Calculated properties

Y2SmTl3Se6 (C2/m, no. 12); r2SCAN+rVV10; electron density of states mass: 3.3 m_e; effective density of conduction states at 300 K: 1.5e+20 per cm³; distance to the next conduction band: 0.08 eV; hole mass: 0.28 m_e; hole density of states mass: 0.30 m_e; effective density of valence states at 300 K: 4.2e+18 per cm³
Ta3C2 (R-3c, no. 167); r2SCAN meta-GGA; mean interband ε2 from 800 to 2500 nm: 25
C6H4Br2S3 (P21/c, no. 14); r2SCAN+rVV10 shifted to the HSE06 gap; refractive index at long wavelengths: 1.96; electronic permittivity: 3.84; refractive index at 589 nm: 2.03; birefringence at long wavelengths: 0.195; birefringence at 589 nm: 0.225; Abbe number: 19
TiU2Rb2Se6 (C2/m, no. 12); r2SCAN+rVV10; formation energy: -1.5 eV/atom